We ran PBE on Zn₃SSeTe (space group Cm) (uniaxial strain ∥ [010]: -2.4%) and found that its calculated smallest direct gap is 0.885 eV.

When Al2AsP (space group P3m1) is calculated with LDA, the calculated smallest direct gap is 1.934 eV.